First-principles data

- H_O (one H on an O site) in amorphous SnO2, mean over 4 sites with 2 Sn around the site, Fermi level at the conduction band minimum, against ½O2 and ½H2: HSE06 (remark: a learned potential made the glass; not checked against measurements) energy required to form the defect in charge state +1 2.04 eV